We ran rev-vdW-DF2 on SiHMe3 adsorbed on Ru(0001), with a quarter layer of O in hcp hollows (2×2) (coverage 0.99 × 10¹⁴ cm⁻², molecular state) (remark: at best metastable, as a reacted form is lower in r2SCAN+rVV10) and found that its shortest bond from adsorbate H to surface Ru is 1.77 angstrom.